Computed values

r²SCAN predicts that ordered Rb0.4Na0.6Br (C2/m) (-0.5% uniaxial strain parallel to [001]) has an electron band mass of 0.37 m₀.